Calculated properties

According to a mean-field microkinetic model on r2SCAN+rVV10//rev-vdW-DF2 (worse than guessing on published processes), the three-step CpNi(allyl)/O2/CH3OH thermal ALD process for Ni on a Ni(111) surface (doses: 10 Pa for 2 s then 100 Pa for 10 s then 100 Pa for 10 s, with 5 s purges) (remark: this model missed its lab check; the model has no sink for the precursor's carbon, so any that stays limits growth; saturation is unsure, as dense layers rebuild the surface; no growth of Ni, with solid NiO favoured; that may be false, as this functional puts deposition too far uphill) has a net Ni deposition per ALD cycle at 100 °C of 0.11 atoms/nm².
At the PBEsol ΔSCF on HSE06 geometries level, a Si atom (bonded to 1 P at 2.29 Å and 3 Si at 2.33 to 2.36 Å; bonded to the added P; 2.5 Å into the Si from the interface) at a Si dangling bond (backed by two Si and one O) with P in place of the Si (charge 0; 1.1 Å into the Si from the interface) in a stack of SiO2 on Si(001) (remark: atoms' shifts narrowly missed their lab check; one small model of the interface; the frozen core made Si's shifts 12% too large in test molecules) shows a defect-induced shift in the Si 2p binding energy of the same atom of 0.24 eV, an initial-state contribution to the Si 2p core-level shift relative to the same atom without the defect of 0.28 eV and a final-state (screening) contribution to the Si 2p binding energy shift relative to the same atom in the defect-free structure of -0.04 eV.
According to DFT-PBEsol, diffusion of the interstitial O along the coincidence interface of Si-terminated NiSi2(111) with Si-terminated 3C-SiC(111) (matched at 9:13 surface cells, rotated by 13.9°, SiC strained by 2.9% and 2.9%) (remark: the same calculation in r2SCAN missed its lab check; an idealized interface) has a migration barrier Em, [-101] direction of 1.68 eV, a migration barrier Em, [1-21] direction of 1.68 eV, an excess migration barrier over bulk for the easiest direction of 0.93 eV and a migration barrier in the easiest direction minus the bulk's, plus the segregation energy of -1.10 eV.
According to DFT-r2SCAN, the recoil ejection of HfF from the surface of rearranged form of amorphous HfO2 with F, then modified (O replaced by 2 F: 3.3 per nm²) (kick along the outward normal to the group HfF as a whole, which has 6 Hf-F bonds to the surface and whose Hf lies 1.82 Å below the highest atom, 1.19 nm² cell at 0 K) (remark: not checked against measurements; a learned potential made the glass) has an energy to remove a neutral HfF fragment to infinity without any relaxation of 22.43 eV.
At the RPBE//rev-vdW-DF2 level, the reaction CH3C(CH3)CH3* → CH3C(CH2)CH3* + H* on Si-terminated tetragonal WSi2(112) precovered with 7.2 N per nm² (1.24 nm² cell) (remark: not checked against measurements; the surface itself rearranges) shows an energy of reaction with all species adsorbed separately of 0.47 eV.
At the PBEsol on r2SCAN geometries level, interstitial niobium (Nb(i)) in HfB2 (P6/mmm) (remark: not checked against measurements; may not be converged with the cell's size; it pushes an atom of B off its site) shows a Nb defect formation energy (reference: elemental bulk Nb) of 14.44 eV.
At the optB88-vdW//rev-vdW-DF2 level, the reaction AlH2(hfac)* → AlH2* + hfac* on Al/Cu-terminated θ-CuAl2(101) (hfac: hexafluoroacetylacetonate) (remark: the same calculation in rev-vdW-DF2 missed its lab check; the saddle has no imaginary mode on a rigid slab; the surface itself rearranges; the barrier may be too low, as DFT didn't follow the whole path; DFT didn't follow the whole path) shows an activation energy from the adsorbed reactant of 1.34 eV and a transition-state energy referenced to the vapor-phase reactant of -0.83 eV.
At the DFT-r2SCAN level, a free-standing 1.32 nm thick (101) film of Pt2Si (I4/mmm) (12 atomic layers, both faces Pt-terminated and cut 0.82 Å above the next Si layer) (remark: this method missed its lab check on elements' work functions) shows a work function of 4.92 eV.
According to r2SCAN ΔSCF on r2SCAN+rVV10 geometries, a Cl atom (bonded to Al of the surface) of the adsorbed product of the step TiCl4 → TiCl3* + Cl* on adsorbate-free Al (111) facet (coverage 0.91 per nm²) (remark: not checked against measurements; the product may have lower forms) has a BE(Cl 2p3/2) + Φ(adsorbate-free surface) − BE(Cl 2p3/2, Cl bonded to Ti in TiCl4 gas) of -3.84 eV, a Cl 2p3/2 BE shift, initial-state part (adsorbate-free surface WF added, reference: Cl bonded to Ti in gas-phase TiCl4) of -1.77 eV and a Cl 2p3/2 BE shift due to final-state effects, referenced to Cl bound to Ti in TiCl4 vapor (WF of the adsorbate-free surface added to the BE) of -2.07 eV.
At the DFT-r2SCAN level, diffusion of interstitial aluminum in MgO (path: the lowest for long-range travel, charge +1) (remark: not checked against measurements) shows an energy barrier to migration with the cell volume changed hydrostatically by -1.5% of 1.698 eV, an energy barrier to migration with the cell volume changed hydrostatically by +1.5% of 1.597 eV, a lowest migration barrier over all orientations under -2% biaxial strain in the (001) plane of 1.471 eV, a lowest migration barrier over all orientations under +2% biaxial strain in the (001) plane of 1.268 eV, a migration energy at -1% strain under uniaxial stress along [110], most favorable orientation of 1.670 eV and a migration energy at +1% strain under uniaxial stress along [110], most favorable orientation of 1.545 eV.
According to DD-r2SCAN, Al on Ga's site next to a vacancy of O in β-Ga2O3 (C2/m) (on the O site with 3 Ga neighbours at a mean 1.91 Å and the Ga site with 6 O neighbours at a mean 2.00 Å, net spin 1 μB at charge +1 and 0 μB at charge 0, in a metastable form at charge 0) (remark: one charge is never the lowest (negative U); the pair isn't bound at some charges) has a mass-weighted displacement ΔQ between charge states +1 and 0 of 6.14 amu^½ Å and a largest atom displacement on changing charge state, +1/0 of 0.64 Å.
At the DFT-r2SCAN level, Sb migration by the interstitial mechanism in ZrSi2 (Cmcm) (axes c < a < b) (remark: not checked against measurements) shows an in-plane migration barrier, (010) plane of 2.26 eV, an upper bound on the barrier to 3D long-range migration, Em of 3.62 eV and a formation energy of the highest transition state for Sb migration, referenced to bulk Sb of 6.38 eV.
At the DFT-r2SCAN level, Zn migration by the vacancy mechanism in NiSi2 (Fm-3m) (on Si's site, paired with a vacancy of Si) (remark: not checked against measurements; an upper bound; activation energies built on it missed their lab check) shows a 3D migration barrier of 1.43 eV and a highest saddle-point energy for solute jumps, relative to the most stable solute–vacancy pair of 1.03 eV.
According to r2SCAN-D4/SMD//B3LYP-D4, aqueous H2O2 with HF oxidizing the Ge-Ge bond of the germanium model cluster Ge(GeH3)2(OH)-GeH3 (3 further explicit waters, etchant at 1 mol/L, its parts already together, multistep oxidation) (remark: this method missed its lab check; the change with temperature is unreliable; ωB97M-V's barriers for Ge and SiGe are far above those from measured etch rates) has a per-bond log10 TST rate (rate in s⁻¹) for 1 M preassociated etchant at T = 80 °C of -3.0.
According to rev-vdW-DF2, the reaction Rh(EtCp)(cod)* → Rh(cyclo[C(CHCH3)CHCHCHCH])(cod)* + H* on Rh(111) precovered with 10.2 H per nm² (1.57 nm² cell, cod: 1,5-cyclooctadiene) has a dTS(C-H), breaking bond of 1.44 Å, an absolute value of the transition-state imaginary frequency, frozen slab of 827 cm-1, a net atomic Bader charges summed over the adsorbate in the transition state of 0.18 e and a change in forward activation energy on including zero-point energy of -0.17 eV.
According to LAK on r2SCAN geometries, an O atom (bonded to 4 Zn; 2.65 Å from the defect) at an O vacancy (charge 0; the missing O was bonded to 1 In and 3 Zn; nearest metals Zn at 1.3 Å, Zn at 1.5 Å, Zn at 2.1 Å, In at 2.6 Å and In at 3.4 Å) in amorphous In-Zn-O with In:Zn = 1:5 (remark: such values missed their lab check; a learned potential made the glass; includes a lasting rearrangement of the glass) has a NQCC C_Q for ¹⁷O of -2.03 MHz.
According to PBEsol on rescaled r2SCAN geometries, a suspended (010)-oriented film, 1.45 nm in thickness, of PtSi (Pnma) (8 atomic layers, 300 K, current along [001]) (remark: not checked against measurements) has a ballistic conductance normalised to width of 6.37 G₀/nm, a Sharvin conductance per unit area of 0.343 ×10¹⁵ S/m², a ratio of ballistic conductance per cross-sectional area to that of the bulk of 0.862 and a conductivity ratio σ/σ_bulk assuming equal, constant relaxation times of 0.484.
According to DFT-r2SCAN, an In atom (bonded to 7 O at 2.10 to 2.38 Å) in In2O3 with an amorphous structure (defect-free, quenched sample 6) (remark: such values missed their lab check, which had only other elements; a learned potential made the glass) has a ¹¹⁵In quadrupole coupling C_Q (eQV_zz/h) of 158 MHz and an electric-field-gradient (EFG) asymmetry η of 0.47.
According to DFT-PBEsol, the boron-vacancy pair (B(C)–V(C)) in rock salt TaC (in the lowest form on its migration path) (remark: a rival form or path lies close; not checked against measurements) has a principal value of the isotropic elastic dipole tensor, P (positive = expansive) of 0.3 eV.
At the RPBE level, Co diffusion along the coincidence interface of Ru(0001) with Si-terminated 3C-SiC(111) (matched at 4:3 surface cells, rotated by 30°, SiC strained by 1.4% and 1.4%) (remark: the same calculation in r2SCAN missed its lab check; an idealized interface) shows a diffusion barrier of the Co_RuV_Ru pair along [2-1-10] of 1.56 eV, a diffusion barrier of the Co_RuV_Ru pair along [01-10] of 1.56 eV, an energy barrier for Co interstitial or interstitialcy migration along [2-1-10] of 1.00 eV and an energy barrier for Co interstitial or interstitialcy migration along [01-10] of 1.00 eV.
According to ωB97M-V/SMD//B3LYP-D4, the cleavage of the Sn–O bond by HF in water for the SnF3-OSn(OH)3 cluster model of SnO2 (3 further explicit waters, etchant at 1 mol/L, a path on which the metal first binds the new group) (remark: this method missed its lab check; includes the metal's uptake of water; the metal may hold too few waters; forms with a further bridge, which can be much lower, were left out) has a Gibbs free energy of the reactant complex relative to the separated reactants at 25 °C of -139.6 kJ mol⁻¹, a G_rel of the Sn–F bond-forming, H-transfer transition state TS1 (25 °C, zero at separated reactants) of -104.0 kJ mol⁻¹, a relative Gibbs energy ΔG of the intermediate (bond uncleaved, incoming non-water group bound to the metal, 25 °C, separated reactants as zero) of -181.8 kJ mol⁻¹, a relative free energy of TS2 at 25 °C (Sn-O cleavage, separated reactants taken as zero) of -112.5 kJ mol⁻¹ and a Gibbs free energy change from the separated reactants to the product complex at 25 °C of -148.3 kJ mol⁻¹.
At the PBEsol ΔSCF on r2SCAN+rVV10 geometries level, a C atom (in a molecule with no bond to the surface; bonded to 3 H and C; one of 2 alike) of intact adsorbed Hf(MeCp)2Me(OMe) on amorphous SiO2 with a surface OH density of 4.1 nm⁻² (coverage 0.69 per nm²) (remark: not checked against measurements; one small patch, and a learned potential made the glass; the surface is metastable, as it has a lower form) shows a core-level C 1s binding-energy shift (relative to C bonded to 3 H and C in gaseous Hf(MeCp)2Me(OMe)) of -0.11 eV.
According to r2SCAN on r2SCAN+rVV10 geometries, a surface Ta atom (bonded to 3 N, and to 2 C and 2 O of the adsorbate; 0.1 Å above the adsorbate-free surface's top heavy atom) beside reacted Mo(CO)6 (split into C5MoO5 (on Ta) and CO (on Ta)) on bare θ-TaN(0001), ending in Ta (coverage 1.12 per nm²) (remark: the surface is metastable, as it has a lower form; other products may be lower) has a net Bader charge of the tantalum atom in the ground state of 1.37 e and a q_Bader(Ta) with the core hole (hole charge included) of 0.88 e.
At the DFT-r2SCAN level, one extra Ni atom in CoSi2 (Fm-3m) (having taken the site of one Co, which it pushed off) shows a Ni offset from the closest perfect-lattice Co site of 0.06 Å.
At the r2SCAN+rVV10 level, Ca/Hf co-doped BaTiO3 perovskite (6 Ca replacing Ba and 6 Hf replacing Ti per 8 f.u.) (one quasi-random cell, stress-free) (remark: not checked against measurements; the perovskite cell's tilts and polarity may come from its cation order) shows a total energy relative to the perovskite end members (0.25 BaTiO3 + 0.75 CaHfO3) of 143.9 meV per formula unit.
According to r2SCAN+rVV10 on rev-vdW-DF2 geometries, an ordered monolayer of the carboxylic acid C7H6O2 (R-COOH → RCOO* + ½ H2, R = phenyl) on bare Pt(111) (remark: this kind of calculation missed its lab check) has a surface coverage that minimizes the energy per molecule (out of 3.75, 4.28 and 5) of 5.00 molecules/nm².
At the HSE06 on r2SCAN geometries level, an excess Pb atom in non-crystalline Si3N4 (charge 0, mean over cells' lowest sites) (remark: not checked against measurements; a learned potential made the glass; the guest binds to a flaw of the glass in some cells) shows a formation energy with μ_Pb set to the energy of an isolated Pb atom of -1.06 eV.
At the DFT-PBEsol level, a free-standing 0.99 nm diameter [110] nanowire of Co (Fm-3m) (18 atoms per repeat) (remark: not checked against measurements) shows a per-atom excess energy E_exc vs. bulk (0 K) of 0.752 eV/atom and an energy relative to bulk, normalised to the nominal surface area (T = 0 K) of 2.86 J/m2.
According to RPBE on r2SCAN geometries, Sb on Ti's site in Ti2AlN (P63/mmc) (remark: not checked against measurements) has a defect formation energy of dissolved Sb, chemical potentials fixed by bulk Sb and bulk Ti of 3.91 eV.
At the PW6B95-D3(BJ)//ωB97X-D3(BJ) level, the gas-phase protolysis Pt(CH3)3Cp + HI → Pt(CH3)2CpI + CH4 (remark: the same calculation in ωB97M-V missed its lab check on transition metals' reaction enthalpies) shows a ΔrH(298 K) of -123.0 kJ mol⁻¹.
According to RPBE on r2SCAN+rVV10 geometries, a shorted capacitor of polar (Pca21) ZrO2 (001) between O-ended IrO2(100) electrodes (8 cation planes thick, rutile IrO2 strained to fit the film, single domain, polarization counted from cubic fluorite, polarized from bottom to top, with one O moved from the film's outermost layer into the electrode at the top interface, one per 80 Å², neutral cell) (remark: the same calculation in r2SCAN+rVV10 missed its lab check; an electrode reconstructed; the film didn't stay uniform, so its phase and any polarization are only the starting ones) has a ΔE for O transfer (film → electrode) of 5.59 eV.
According to ωB97X-D3(BJ), the gas-phase ligand exchange SiH2I2 + SiH2I2 → SiHI3 + SiH3I has an entropy of reaction at 298 K and 1 bar of -10.4 J/(mol K) and a ΣZPE(products) − ΣZPE(reactants) of -1.7 kJ mol⁻¹.